Computed values

protonolysis reaction TiBr<sub>4</sub> + (CH<sub>3</sub>)<sub>3</sub>CNH<sub>2</sub> → Ti((CH<sub>3</sub>)<sub>3</sub>CNH)Br<sub>3</sub> + HBr in the gas phase | r2SCAN-D4//ωB97X-D3(BJ) (remark: the same calculation in ωB97M-V missed its lab check on activation energies; the saddle lies below the separated products) | H(TS) − H(separated reactants) at 298 K on the singlet (S = 0) surface: 39.6 kJ mol⁻¹
gas-phase reaction Zr(N(CH3)2)3Cp → ZrH(N(CH3)2)2Cp + CH3NCH2 | r2SCAN-D4//PBE0-D3(BJ) (remark: the same calculation in ωB97M-V missed its lab check on main-group barriers; the saddle lies below the separated products) | activation enthalpy of an individual reaction step at 298 K: 180.2 kJ mol⁻¹
the gas-phase reaction BiH2(NiPr2) → BiH + HNiPr2 | ωB97M-V//PBE0-D3(BJ) (remark: not checked against measurements; the products need a change of spin) | single-step barrier height in enthalpy at 298 K: 134.2 kJ mol⁻¹ | ΔG^‡ for one step at 298 K, 1 bar: 135 kJ mol⁻¹ | ΔG^‡ for one step at 500 K, 1 bar: 136 kJ mol⁻¹ | ΔG^‡ for one step at 700 K, 1 bar: 137 kJ mol⁻¹
gas-phase reaction Si2H6 → SiH2 + SiH4 | ωB97M-V (remark: this method missed its lab check; the saddle lies below the separated products) | single-step barrier height in enthalpy at 298 K: 174.4 kJ mol⁻¹ | ΔG^‡ for one step at 298 K, 1 bar: 171 kJ mol⁻¹ | ΔG^‡ for one step at 500 K, 1 bar: 169 kJ mol⁻¹ | ΔG^‡ for one step at 700 K, 1 bar: 168 kJ mol⁻¹ | one-step activation entropy at 298 K and 1 bar: 12 J/(mol K)
gas-phase proton-transfer reaction SiH(CH<sub>3</sub>)<sub>3</sub> + CH<sub>3</sub>OH → SiH(CH<sub>3</sub>)<sub>2</sub>(OCH<sub>3</sub>) + CH<sub>4</sub> | PW6B95-D3(BJ)//ωB97X-D3(BJ) (remark: the same calculation in ωB97M-V missed its lab check on activation energies) | H(TS) − H(separated reactants) at 298 K on the singlet (S = 0) surface: 172.2 kJ mol⁻¹
the gas-phase reaction V(NMe2)4 + H2O → V(NMe2)3(OH) + HNMe2 | ωB97M(2)//PBE0-D3(BJ) (remark: not checked against measurements; the barrier from the reactants' complex may be much higher) | one-step enthalpic barrier at 298 K, measured from the isolated reactants: 10.9 kJ mol⁻¹
gas-phase reaction Al(tBu)3 + NH3 → Al(tBu)2(NH2) + isobutane | PBE0-D3(BJ) (remark: not checked against measurements; the barrier from the reactants' complex may be much higher) | one-step enthalpic barrier at 298 K, measured from the isolated reactants: -4.2 kJ mol⁻¹ | entropy of activation at 298 K and 1 bar (elementary step, from separated reactants): -159 J/(mol K)
the gas-phase protolysis SiF4 + HCOOH → SiF3OCHO + HF | PBE0-D3(BJ)//ωB97X-D3(BJ) (remark: the same calculation in ωB97M-V missed its lab check on activation energies; the saddle lies below the separated products) | H(TS) − H(separated reactants) at 298 K on the singlet (S = 0) surface: 40.9 kJ mol⁻¹
gas-phase proton-transfer reaction In(CH<sub>3</sub>)<sub>3</sub> + N<sub>2</sub>H<sub>4</sub> → In(NH<sub>2</sub>NH)(CH<sub>3</sub>)<sub>2</sub> + CH<sub>4</sub> | PW6B95-D3(BJ)//ωB97X-D3(BJ) (remark: the same calculation in ωB97M-V missed its lab check on activation energies) | H(TS) − H(separated reactants) at 298 K on the singlet (S = 0) surface: 70.5 kJ mol⁻¹
the gas-phase reaction TeH(iBu) → Te + isobutane | CCSD(T)//PBE0-D3(BJ) (remark: not checked against measurements; the products need a change of spin) | single-step barrier height in enthalpy at 298 K: 160.2 kJ mol⁻¹
gas-phase reaction SnMe(NMe2)3 + NH3 → SnMe(NH2)(NMe2)2 + HNMe2 | PBE0-D3(BJ) (remark: not checked against measurements; the barrier from the reactants' complex may be much higher) | one-step enthalpic barrier at 298 K, measured from the isolated reactants: 35.7 kJ mol⁻¹ | entropy of activation at 298 K and 1 bar (elementary step, from separated reactants): -163 J/(mol K)
gas-phase oxidative addition MoCp2 + SiH2Cl2 → MoH(SiHCl2)Cp2 | ωB97M-V//ωB97X-D3(BJ) (remark: this method missed its lab check on activation energies; spin-contaminated) | H(TS) − H(separated reactants) at 298 K on the singlet (S = 0) surface: 20.8 kJ mol⁻¹
the gas-phase reaction HCl + Si(OH)(OSiH3)3 → H2O + SiCl(OSiH3)3, second reactant: a molecular model of a lone silanol; surface modeled: silica | PW6B95-D3(BJ)//ωB97X-D3(BJ) (remark: not checked against measurements) | H(TS) − H(separated reactants) at 298 K on the singlet (S = 0) surface: 74.5 kJ mol⁻¹
gas-phase reaction Al(CH3)3 + SiH3NHSiH3 → Al(N(SiH3)2)(CH3)2 + CH4, second reactant: a molecular model of an imide bridge; surface modeled: silicon nitride | ωB97M-V//ωB97X-D3(BJ) (remark: not checked against measurements) | H(TS) − H(separated reactants) at 298 K on the singlet (S = 0) surface: 11.3 kJ mol⁻¹
gas-phase silylation MoH2Cp2 + SiH4 → MoH2(SiH3)Cp + CpH | PW6B95-D3(BJ)//ωB97X-D3(BJ) (remark: not checked against measurements; the saddle lies below the separated products) | 298 K activation enthalpy for the triplet channel measured from the separated-reactant asymptote: 227.6 kJ mol⁻¹
gas-phase reaction TaH(OMe)4 → Ta(OMe)3 + MeOH | r2SCAN-D4//PBE0-D3(BJ) (remark: not checked against measurements; the saddle lies below the separated products) | single-step barrier height in enthalpy at 298 K: 231.8 kJ mol⁻¹
gas-phase reaction ZnMe(NEtMe) → ZnMe(NHMe) + C2H4 | ωB97M-V//PBE0-D3(BJ) (remark: not checked against measurements) | single-step barrier height in enthalpy at 298 K: 265.6 kJ mol⁻¹ | ΔG^‡ for one step at 298 K, 1 bar: 265 kJ mol⁻¹ | ΔG^‡ for one step at 500 K, 1 bar: 265 kJ mol⁻¹ | ΔG^‡ for one step at 700 K, 1 bar: 265 kJ mol⁻¹
gas-phase reaction HF + SiH(NH2)3 → H2 + SiF(NH2)3, second reactant: a molecular model of a hydride on nitride; surface modeled: silicon nitride | ωB97M-V//ωB97X-D3(BJ) (remark: not checked against measurements) | H(TS) − H(separated reactants) at 298 K on the singlet (S = 0) surface: 76.1 kJ mol⁻¹
gas-phase reaction Al(iPr)3 + H2O → Al(iPr)2(OH) + C3H8 | ωB97M-V//PBE0-D3(BJ) (remark: not checked against measurements; the reactants first form a complex; the barrier from the reactants' complex may be much higher) | one-step enthalpic barrier at 298 K, measured from the isolated reactants: -21.6 kJ mol⁻¹ | one-step free-energy barrier at T = 298 K and p = 1 bar, measured from the isolated reactants: 29 kJ mol⁻¹ | one-step free-energy barrier at T = 500 K and p = 1 bar, measured from the isolated reactants: 63 kJ mol⁻¹ | one-step free-energy barrier at T = 700 K and p = 1 bar, measured from the isolated reactants: 97 kJ mol⁻¹
the gas-phase reaction SiMeCl3 + H2O → SiCl3(OH) + CH4 | r2SCAN-D4//PBE0-D3(BJ) (remark: not checked against measurements; the barrier from the reactants' complex may be much higher) | one-step enthalpic barrier at 298 K, measured from the isolated reactants: 171.0 kJ mol⁻¹
the gas-phase reaction SiCl3(StBu) → SiCl3(SH) + Me2C=CH2 | r2SCAN-D4//PBE0-D3(BJ) (remark: not checked against measurements) | single-step barrier height in enthalpy at 298 K: 154.5 kJ mol⁻¹
gas-phase proton-transfer reaction TaBr<sub>5</sub> + CH<sub>3</sub>OH → Ta(CH<sub>3</sub>O)Br<sub>4</sub> + HBr | ωB97M-V//ωB97X-D3(BJ) (remark: this method missed its lab check on activation energies) | H(TS) − H(separated reactants) at 298 K on the singlet (S = 0) surface: -12.6 kJ mol⁻¹
gas-phase reaction TaF4(NiPr2) → TaF4(NHiPr) + propene | ωB97M-V//PBE0-D3(BJ) (remark: not checked against measurements) | single-step barrier height in enthalpy at 298 K: 245.7 kJ mol⁻¹ | ΔG^‡ for one step at 298 K, 1 bar: 241 kJ mol⁻¹ | ΔG^‡ for one step at 500 K, 1 bar: 239 kJ mol⁻¹ | ΔG^‡ for one step at 700 K, 1 bar: 237 kJ mol⁻¹
gas-phase reaction Mo(N(CH3)2)4 → MoH(N(CH3)2)3 + CH3NCH2 | RPBE//PBE0-D3(BJ) (remark: the same calculation in ωB97M-V missed its lab check on main-group barriers; the saddle lies below the separated products; the products need a change of spin) | activation enthalpy of an individual reaction step at 298 K: 99.8 kJ mol⁻¹
gas-phase reaction ZnCl(OEt) → ZnCl(OH) + C2H4 | ωB97M-V//PBE0-D3(BJ) (remark: not checked against measurements) | single-step barrier height in enthalpy at 298 K: 250.3 kJ mol⁻¹ | ΔG^‡ for one step at 298 K, 1 bar: 251 kJ mol⁻¹ | ΔG^‡ for one step at 500 K, 1 bar: 251 kJ mol⁻¹ | ΔG^‡ for one step at 700 K, 1 bar: 251 kJ mol⁻¹
gas-phase reaction ZnMe(iPr) → ZnHMe + propene | CCSD(T)//PBE0-D3(BJ) (remark: not checked against measurements) | single-step barrier height in enthalpy at 298 K: 191.8 kJ mol⁻¹
gas-phase proton-transfer reaction TiCl<sub>4</sub> + H<sub>2</sub>O<sub>2</sub> → Ti(OOH)Cl<sub>3</sub> + HCl | r2SCAN-D4//ωB97X-D3(BJ) (remark: the same calculation in ωB97M-V missed its lab check on activation energies) | H(TS) − H(separated reactants) at 298 K on the singlet (S = 0) surface: 5.2 kJ mol⁻¹
gas-phase reaction GaH2(NEtMe) → GaH3 + MeN=CHMe | ωB97M(2)//PBE0-D3(BJ) (remark: not checked against measurements) | single-step barrier height in enthalpy at 298 K: 147.3 kJ mol⁻¹
the gas-phase reaction Sr(OtBu)2 → Sr(OH)(OtBu) + Me2C=CH2 | CCSD(T)//PBE0-D3(BJ) (remark: not checked against measurements) | single-step barrier height in enthalpy at 298 K: 254.4 kJ mol⁻¹
abstraction SiH<sub>2</sub>Cl<sub>2</sub>(g) + CH<sub>3</sub>(g) → SiHCl<sub>2</sub>(g) + CH<sub>4</sub>(g) | r2SCAN-D4//ωB97X-D3(BJ) (remark: the same calculation in ωB97M-V missed its lab check on activation energies) | H(TS) − H(separated reactants) at 298 K on the doublet (S = 1/2) surface: 13.9 kJ mol⁻¹
gas-phase proton-transfer reaction Ti(CH<sub>3</sub>)Cl<sub>3</sub> + HCl → TiCl<sub>4</sub> + CH<sub>4</sub> | PBE0-D3(BJ)//ωB97X-D3(BJ) (remark: the same calculation in ωB97M-V missed its lab check on activation energies) | H(TS) − H(separated reactants) at 298 K on the singlet (S = 0) surface: 40.2 kJ mol⁻¹
gas-phase reaction Al(CH3CH(CH2)CH3)2(hfac) → Al(CH3CH(CH2)CH3)(hfac)(CH3) + CH3CHCH2, hfac: hexafluoroacetylacetonate | optB88-vdW//PBE0-D3(BJ) (remark: the same calculation in ωB97M-V missed its lab check on main-group barriers) | activation enthalpy of an individual reaction step at 298 K: 199.7 kJ mol⁻¹